First-principles data

* the aqueous cleavage of the Mo-O bond of MoO2(OH)-OMoO2OH (a cluster model of MoO3) by HBr, 3 further explicit waters, etchant at 1 mol/L, its parts already together, a path on which the metal first binds the new group: ωB97M-V/SMD//B3LYP-D4 (remark: this method missed its lab check; includes the metal's uptake of water; the metal may hold too few waters; forms with a further bridge, which can be much lower, were left out) electronic energy of the reactant complex relative to the separated reactants -60.7 kJ/mol, electronic energy of the first transition state relative to the separated reactants (Mo-Br forms) -44.0 kJ/mol, electronic energy of the intermediate relative to the separated reactants (with the bond whole and a new group other than water on the metal) -50.2 kJ/mol, electronic energy of the product complex relative to the separated reactants -30.7 kJ/mol
* β-silicon nitride, oxygen interstitial, defect charge +1, electron spin 1/2, point symmetry ~C1: DFT-HSE06 net spin on all the N atoms 0.76 electrons, net spin on all the O atoms 0.22 electrons, net spin on all the Si atoms 0.02 electrons
* Si-N bond breaking by H2O (aqueous, Si3N4 cluster model Si(NH₂)₂(OH)-N(SiH₃)₂), 3 additional explicit water molecules, pure water, associative mechanism: PBE0-D3(BJ)/SMD//B3LYP-D4 (remark: this method missed its lab check; the change with temperature is unreliable; probably overstates the barrier, as another protonated group would leave first; ωB97M-V's Si-N barriers are far below those from measured etch rates) log10 of the Eyring rate per bond in s⁻¹ (80 °C, in pure water) 1.7, log10 of the Eyring rate per bond in s⁻¹ (160 °C, in pure water) 3.4
* polar orthorhombic (Pca21) Hf0.5Zr0.5O2 with Al on 6.25% of the cation sites and compensating vacancies on 1.56% of the O sites, (001) film at 0% biaxial strain, one quasi-random Hf15Zr15Al2O63 cell: r²SCAN+rVV10 mean Bader charge of Al 2.59 e, mean Bader charge of Hf 2.73 e, mean Bader charge of Zr 2.69 e, mean Bader charge of O -1.37 e
* gaseous BiO⁻, triplet, anion of: bismuth monoxide: ωB97X-D3(BJ) zero-point energy 0.044 eV, harmonic wavenumber 706 cm-1
* single-atom C adsorbate on the mixed Al+Co termination of CoAl(110): rev-vdW-DF2 shortest bond from adsorbate C to surface Co 1.73 Å, shortest bond from adsorbate C to surface Al 2.23 Å
* Si(001)-2×1 with all other surface sites capped by H, band of the symmetric Ge-H stretch of GeH3 bonded to Ge (one mode per cell) at the reacting site after the step GeH4(g) → GeH3* + H* (at the two atoms of one dimer (bare Si and bare Ge)), simulation cell of 2.4 nm²: DFT-PBEsol (remark: not checked against measurements; the product may have lower forms) infrared intensity (per cell, field normal to the surface) 27 km/mol
* the gas-phase dissociative electron attachment e⁻ + Si(SiMe3)Cl2 → SiCl2⁻ + SiMe3: ωB97M-V//ωB97X-D3(BJ) (remark: not checked against measurements) thermochemical threshold energy at 0 K 0.61 eV
* short-circuited Al(111)/wurtzite Al₀.₆₇Sc₀.₃₃N(0001)/Al(111) capacitor, 8 cation planes thick, ordered alloy with zigzag chains of the rarer cation, fcc Al strained to fit the film, abrupt single-domain model, with 1/3 F added for each outermost cation at its top interface, polarized toward the top interface, at the interface that the polarization points toward: r²SCAN+rVV10 (remark: not checked against measurements; an electrode reconstructed) greatest height of the film's N beyond its outermost cations -0.49 Å
* Br atom transfer from adsorbed Al(CH₃)Br to the Al-terminated Al₃Ta(110) surface, leaving Al(CH₃)*: rev-vdW-DF2 (remark: this method missed its lab check; the saddle has no imaginary mode on a rigid slab; the top lies below the separated reactants or products) activation barrier from the adsorbed reactant 0.38 eV
* low-density amorphous structure of InGaZnO₄ at 5.53 grams per cubic centimetre, O atom (bonded to 2 In and 2 Zn; 2.80 Å from the defect) at an O vacancy (charge 0; the missing O was bonded to 1 In, 1 Ga and 1 Zn; nearest metals Ga at 1.6 Å, In at 1.8 Å, Zn at 1.9 Å, Zn at 3.1 Å and Zn at 3.1 Å): HSE06 on r²SCAN geometries (remark: such values missed their lab check; a learned potential made the glass; includes a lasting rearrangement of the glass) quadrupole coupling C_Q of ¹⁷O 2.24 MHz
* Si(CH₃)₂(OH)* dissociation into Si(CH₃)₂* and OH* on W(110): optB88-vdW//rev-vdW-DF2 (remark: not checked against measurements) reaction energy (each species adsorbed separately) -0.06 eV